Simulation summary

BEEF-vdW gives monoclinic Nb2VSe4 (010) [C2/m] (thickness t = 8.6 Å) (remark: not the ground state) a workfunction of 4.74 eV.
AM05 predicts that Ru(Ti)^0 in tetragonal Ti2RuB2 [P4/mbm] (30-atom supercell) has a D(E) averaged from about 0.4 eV below to about 0.4 eV above E_F of 0.430 states/eV per atom.